Simulation summary

Compound & Symmetry & Method & Result \\
\hline
monoclinic Ba$_4$FeNbO$_8$ & #14 & r²SCAN+U & Bader volume averaged over Ba sites 23.7 Å^3; Bader volume averaged over Fe sites 10.1 Å^3; Bader volume averaged over Nb sites 9.0 Å^3; Bader volume averaged over O sites 15.3 Å^3 \\
tetragonal TlBO$_2$ (thallium metaborate) & #76 & r2SCAN meta-GGA & Bader volume averaged over Tl sites 33.6 Å^3; Bader volume averaged over B sites 1.4 Å^3; Bader volume averaged over O sites 14.8 Å^3 \\
Cs2KTl3Br6 & C2/m & r²SCAN+rVV10 & Bader volume averaged over Cs sites 37.2 Å^3; Bader volume averaged over K sites 22.6 Å^3; Bader volume averaged over Tl sites 33.5 Å^3; Bader volume averaged over Br sites 42.3 Å^3 \\
rhombohedral K$_2$Pd$_3$PtSe$_6$ & #166 & r²SCAN+rVV10 & Bader volume averaged over K sites 21.8 Å^3; Bader volume averaged over Pd sites 20.1 Å^3; Bader volume averaged over Pt sites 17.5 Å^3; Bader volume averaged over Se sites 29.2 Å^3 \\
tetragonal Ag$_2$InZn & #123 & r2SCAN meta-GGA & Bader volume averaged over Ag sites 18.8 Å^3; Bader volume averaged over Zn sites 13.4 Å^3; Bader volume averaged over In sites 20.3 Å^3 \\
orthorhombic As$_2$Pd$_3$ & #72 & r2SCAN meta-GGA & Bader volume averaged over Pd sites 16.5 Å^3; Bader volume averaged over As sites 17.1 Å^3 \\
orthorhombic Ba$_2$F$_6$Zn & #64 & r2SCAN meta-GGA & Bader volume averaged over Ba sites 22.9 Å^3; Bader volume averaged over Zn sites 8.5 Å^3; Bader volume averaged over F sites 13.6 Å^3 \\
monoclinic FeO$_7$P$_2$ & #9 & r²SCAN+U & Bader volume averaged over Fe sites 8.5 Å^3; Bader volume averaged over P sites 2.8 Å^3; Bader volume averaged over O sites 16.1 Å^3 \\